1. Pca2₁ ZrO2 with 6.25% Nd on cation sites, compensated by vacancies on 1.56% of O sites, (111) thin film, in-plane biaxial strain -2%, one Zr30Nd2O63 quasirandom supercell, homogeneous ferroelectric switching along the Pbcm path in which O²⁻ penetrates the cation planes: LDA (remark: not checked against measurements) ΔEsw (switching barrier) 117.5 meV per formula unit, energy of the switched state relative to the initial state, with the dopant sites unchanged 10.3 meV per formula unit, Ps along c (ΔP/2) 69.2 μC cm⁻²
2. hydroxylated monoclinic HfO2(-111), with 2.3 terminal OH and 2.3 bridging OH per nm², surface Hf atom (bonded to 6 O, and to O of the adsorbate; 1.5 Å below the adsorbate-free surface's top heavy atom) beside the adsorbed product of the step O-MoCl4* + H2O → O-MoCl3(OH)* + HCl (earlier: MoCl5 binds at O-H and loses Cl as HCl), coverage 0.76 per nm²: r²SCAN+rVV10 (remark: the product may have lower forms) minimum bond distance r_min(Hf–O) 2.05 Å, max. Hf-O bond distance 2.43 Å, hafnium–oxygen bond distance to the adsorbate 2.14 Å